Computed values

α-Al2O3, W_Al center by DFT-r2SCAN (remark: this charge state isn't settled) → distance from the W atom to its nearest neighbour, O (charge +1) 1.97 Å, displacement of the W atom from the lattice site (charge +1) 0.01 Å, distance from the W atom to its nearest neighbour, O (charge 0) 2.05 Å, displacement of the W atom from the lattice site (charge 0) 0.00 Å, distance from the W atom to its nearest neighbour, O (charge -1) 2.11 Å, displacement of the W atom from the lattice site (charge -1) 0.16 Å
GaInZnO4 (R3m), W_Ga center by DFT-HSE06 → distance from the W atom to its nearest neighbour, O (charge +3) 1.81 Å, displacement of the W atom from the lattice site (charge +3) 0.01 Å, distance from the W atom to its nearest neighbour, O (charge +2) 1.81 Å, displacement of the W atom from the lattice site (charge +2) 0.07 Å, distance from the W atom to its nearest neighbour, O (charge +1) 1.91 Å, displacement of the W atom from the lattice site (charge +1) 0.02 Å